First-principles data

crystal & space group & system & method & remark & result \\
\hline
Fe2Co7Pt3 & Cm & on the lattice of Fe2Co7Ni3 & r²SCAN & - & density of states within about 0.4 eV of the Fermi level 0.718 states/eV per atom; spin polarisation near the Fermi level -60.87 %; largest spin moment on one atom 2.904 μB \\
Co3Ni4RuSi4 & No. 2 & +1% biaxial strain in the (100) plane & DFT-LDA & - & density of states within about 0.4 eV of the Fermi level 0.801 states/eV per atom \\
CoNiSi4 & No. 59 & - & GGA-PBEsol & - & density of states within about 0.4 eV of the Fermi level 0.195 states/eV per atom \\
Se8TaW3 & No. 187 & +0.8% biaxial strain in the (0001) plane & DFT-LDA & - & density of states within about 0.4 eV of the Fermi level 0.208 states/eV per atom \\
Hf3Ti2Se9Te & P3m1 & - & rev-vdW-DF2 & doubtful: the average over energy may be far from the value at the Fermi level itself, and can even change the other way & density of states within about 0.4 eV of the Fermi level 0.270 states/eV per atom \\
NiPV6 & No. 143 & - & HISS & - & density of states within about 0.4 eV of the Fermi level 0.636 states/eV per atom \\
Co2Nb3Rh & No. 8 & at 12 GPa & GGA-PBEsol & - & density of states within about 0.4 eV of the Fermi level 1.019 states/eV per atom \\
HfIr2Sc & No. 131 & +1.2% uniaxial strain along [100] & vdW-DF3-opt2 & doubtful: the cells may differ in a second way, such as a distortion that only some of them made, so their differences needn't come from the stated change & density of states within about 0.4 eV of the Fermi level 0.598 states/eV per atom \\